H2O on OH/H-terminated GaN(10-10), one OH per top Ga and one H per top N, adsorbed as the whole molecule, 1.01 per square nanometre by RPBE-D3//r2SCAN+rVV10 (remark: not checked against measurements) -> E_ads (negative for stable adsorption) -0.53 eV
reaction Ru(acac)2(CO)2(g) + 2 CH3CH2OH(g) → Ru(s) + 2 CH3CHO(g) + 9/2 C2H4(g) + 3 CO2(g), acac: acetylacetonate by r2SCAN+rVV10//rev-vdW-DF2 (remark: this method missed its lab check, putting depositions too far uphill) -> electronic reaction energy ΔEr 4.60 eV, Gibbs free energy change at 200 °C for gaseous reactants and products each at 1 bar -0.69 eV, Gibbs free energy change at 300 °C for gaseous reactants and products each at 1 bar -1.68 eV, Gibbs free energy change at 400 °C for gaseous reactants and products each at 1 bar -2.65 eV
interstitial B at the Σ7 (321)[-111] symmetric tilt grain boundary in CsCl-type RuAl, 1 solute atom per 1.00 nm² by r²SCAN (remark: not checked against measurements; the host has moments that may be an artifact) -> Δ(2γ_int) per solute atom in the Rice-Wang model, solute at its most stable site on either fracture surface (negative = embrittling) -0.21 eV, Δ(2γ_int), solute at its most stable site on either fracture surface -0.03 J m⁻², FS segregation energy of the solute from an interstitial site in bulk RuAl, minimum-energy site on either fracture surface (negative = bound) -1.69 eV
acetic acid adsorbed on bare CoSi2(111), ending in a Si-Co-Si trilayer, adsorbed as the whole molecule, 0.91 per square nanometre by r2SCAN+rVV10 (remark: at best metastable, as a reacted form is lower in r2SCAN+rVV10) -> d_min(O_ads-Si_surf) 1.81 Å, largest Δd(C-O) on adsorption -0.072 Å, largest Δd(O-H) on adsorption 0.063 Å, largest adsorption-induced change in C-C bond length -0.015 Å
HfZrO4 (P-1), interstitial Fe, an ordered alloy by r2SCAN with HSE06 band edges (remark: a lower state may be missing; less sure for a partly filled d or f shell; an unsure finite-size correction; the host's gap may be too narrow) -> (4+/3+) charge transition level above the VBM 0.57 eV, (4+/3+) charge transition level below the CBM 4.81 eV
Mo(NtBu)2(NMe2)2 adsorbed on bare W(110), coverage 0.67 per nm², reacted: split into MoC10H24N3 (on W) and C2H6N (on W), 1 Mo-N bond opened by rev-vdW-DF2 (remark: the same calculation in r2SCAN+rVV10 missed its lab check; other products may be lower) -> ΔE_ads, reactive, from the gas phase (exothermic < 0) -4.88 eV
the product complex of the gas-phase ligand exchange AlH(CH3)2 + Al(C2H5)3 → AlH(C2H5)(CH3) + Al(C2H5)2(CH3), singlet by ωB97X-D3(BJ) -> Al-C distance (shorter bond that the reaction breaks) 2.13 Å, Al-C Mayer bond order (shorter bond that the reaction breaks) 0.60, Al-C distance (longer bond that the reaction breaks) 3.70 Å, Al-C Mayer bond order (longer bond that the reaction breaks) 0.00, Al–C distance for the shorter bond formed in the reaction 1.96 Å, Al–C bond order (Mayer) for the shorter of the bonds formed in the reaction 1.09
gaseous OBr2⁺, doublet, cation of: oxygen dibromide by ωB97X-D3(BJ) -> harmonic normal-mode frequency no. 1 of 3 counted from the lowest 204 cm^-1, harmonic normal-mode frequency no. 2 of 3 counted from the lowest 602 cm^-1, harmonic normal-mode frequency no. 3 of 3 counted from the lowest 607 cm^-1
NH3 on F-terminated monoclinic HfO2(-111), 18.3 F per nm², adsorbed as the whole molecule, 0.76 per square nanometre by r2SCAN+rVV10 (remark: the surface is metastable, as it has a lower form; a bond of the surface opens) -> distortion energy of the surface on adsorption 0.62 eV, adsorbate contribution to the deformation energy 0.01 eV, E_int between the deformed adsorbate and surface -2.05 eV, non-local van der Waals contribution to the adsorption energy -0.18 eV, change in zero-point vibrational energy on adsorption 0.15 eV, largest harmonic wavenumber of the adsorbed species 3530 cm^-1
isolated Li⁰–Xe⁰ atom pair, lowest-energy spin-unrestricted solution found by scalar-relativistic r2SCAN -> excess of α over β electrons at an interatomic distance of 0.8 Å 1, excess of α over β electrons at an interatomic distance of 0.9 Å 1, excess of α over β electrons at an interatomic distance of 1 Å 1, excess of α over β electrons at an interatomic distance of 1.1 Å 1, excess of α over β electrons at an interatomic distance of 1.2 Å 1, excess of α over β electrons at an interatomic distance of 1.3 Å 1
monoclinic P21/c HfO2 co-doped with Lu (3.12%) and Nb (3.12%) on the cation sublattice, unstressed, disorder represented by a single Hf30LuNbO64 quasirandom cell by r2SCAN+rVV10 (remark: not checked against measurements) -> energy relative to the polar o-phase (Pca2_1) -42.1 meV per formula unit
Σ17(334)[1-10] STGB in bcc Fe by r²SCAN (remark: not checked against measurements; r2SCAN probably overstates its magnetism) -> work of separation 4.03 J m⁻²
reaction FeCl(CO)2(g) + e⁻ → FeCl(CO)⁻(g) + CO(g) by B2GP-PLYP-D3(BJ)//ωB97X-D3(BJ) (remark: not checked against measurements; a ground state's spin is unsure; spin-contaminated) -> 0 K thermochemical threshold energy -0.54 eV
amorphous SiO2 with 4.1 OH per nm², reaction O-H* + O-GaMe2* → (O)2GaMe* + CH4 (later ligand exchange; following O-H* + GaMe3 → O-GaMe2* + CH4; the grafted Ga is bonded to one O and one OH of the surface), 1.45 nm² cell by transition-state theory on RPBE//r2SCAN+rVV10 (remark: r2SCAN+rVV10 missed its lab check on barriers; one patch of a glass that a learned potential made) -> log10(k/s⁻¹) at 100 °C -2.4, log10(k/s⁻¹) at 200 °C 0.8, log10(k/s⁻¹) at 300 °C 2.9, log10(k/s⁻¹) at 400 °C 4.4
otherwise H-terminated Si(001)-(2×1), reaction P(SiH3)3(g) → P(SiH3)2* + SiH3* (dissociative adsorption) at the two atoms of one dimer (bare Si and bare Si), surface cell area 2.36 nm² by r2SCAN+rVV10 -> d_P-Si (new bond, final state) 2.28 Å, Si-Si bond length of the newly formed bond in the product 2.34 Å
amorphous In-Ga-Zn oxide (In:Ga:Zn = 1:3:6), O atom (bonded to 1 In, 1 Ga and 1 Zn; 3.95 Å from the defect) at an O vacancy (charge 0; the missing O was bonded to 1 Ga and 2 Zn; nearest metals Zn at 1.6 Å, Ga at 1.6 Å, Zn at 2.2 Å, Zn at 2.6 Å and Ga at 3.3 Å) by r²SCAN (remark: not checked against measurements; a learned potential made the glass; with the core hole its sign may differ) -> O 1s binding energy shift without final-state effects, relative to the O average in the defect-free film -0.36 eV, O 1s BE shift (initial state only, same atom, defective minus pristine) -0.02 eV
the gas-phase dissociative electron attachment e⁻ + MeSH → SMe + H⁻, parent molecule: methanethiol by B2GP-PLYP-D3(BJ)//ωB97X-D3(BJ) (remark: not checked against measurements) -> 0 K thermochemical threshold energy 3.04 eV
bare Cu(111) surface, one impact of a neutral 5 eV H atom, incident along the normal, on a line that passes 0.71 Å from Cu at the top and 1.90 Å from Cu at the top, slab at 0 K by r2SCAN molecular dynamics (remark: not checked against measurements; the total energy wasn't well conserved; the error in the total energy is over a tenth of the energy lost; one trajectory, not a mean; leaves out the loss to the electrons, which may be larger) -> E_kin(reflected H) 4.60 eV, E_out/Ein for reflected H 92.0 %
amorphous TiO2, one Ar atom, at one cell's bottleneck, in a ring of 5 Ti and 5 O atoms, centred 1.46 Å from the nearest atom of the undisturbed glass, closest contact Ar to O 2.40 Å, at the transition state by r2SCAN+rVV10 (remark: a learned potential made the glass; bonds of the glass change; a lower path may be missing) -> highest harmonic normal-mode frequency of the gas species with the glass network fixed 320 cm^-1, 2nd highest harmonic frequency of the guest (host atoms fixed) 280 cm^-1
4H-SiC (P63mc), In dopant on a Si site (InSi), lowest-energy configuration for each charge state by HSE06 (remark: not checked against measurements) -> relaxation volume for q = -1, EF at the VBM 10.6 Å3, relaxation volume for q = -1, EF at the CBM 10.2 Å3, gradient of formation energy against tensile biaxial strain, (001) plane, charge -1, p-type limit (EF at VBM) -246 meV/%, formation energy change per unit tensile strain under [100] uniaxial stress, q = -1, EF at the valence band maximum -97 meV/%
amorphous In-Ga-Zn oxide (In:Ga:Zn = 4:1:1), O atom (bonded to 3 In and 1 Zn at 2.05 to 2.25 Å), defect-free, quenched sample 1 by r²SCAN (remark: such values missed their lab check; a learned potential made the glass) -> C_Q(¹⁷O) 0.98 MHz, quadrupolar asymmetry parameter ηQ 0.50
reaction Mo((CH3)3CNH)N* → Mo((CH3)3CN)N* + H* on Mo/N-terminated β-Mo2N(001) by RPBE//rev-vdW-DF2 -> barrier height from the adsorbed reactant to the transition state 1.09 eV
amorphous In-Ga-Zn oxide (In:Ga:Zn = 1:3:2), H atom (of a hydroxyl; nearest O at 0.987 and 1.71 Å; its O has Ga at 1.89 Å (which has 5 O), Ga at 1.94 Å (5 O)) at an O vacancy holding two H (charge +2; as one H on metal and a hydroxyl; the missing O was bonded to 1 Ga and 3 Zn; nearest metals Ga at 1.7 Å, Zn at 2.1 Å, Zn at 2.2 Å, Zn at 2.7 Å and Ga at 3.0 Å) by r²SCAN (remark: such values missed their lab check, which had only other elements; a learned potential made the glass; includes a lasting rearrangement of the glass) -> electric quadrupole coupling constant C_Q of the ²H nucleus 0.224 MHz, quadrupolar asymmetry parameter ηQ 0.10
otherwise hydrogen-covered Si0.5Ge0.5(001)-(2×1) surface, epitaxially strained to the Si lattice parameter (−2.0%), reaction Ge2H6(g) → GeH3* + GeH3* (dissociative adsorption; GeH3 goes to the Si atom and GeH3 to the Ge atom) at the two atoms of one dimer (bare Si and bare Ge), surface cell area 2.36 nm² by HSE06-D3(BJ)//r2SCAN+rVV10 (remark: r2SCAN+rVV10 missed its lab check on barriers; a lower path may exist; one random arrangement of the alloy; other bonds change too; the product isn't quite the equation's) -> reverse activation energy 1.24 eV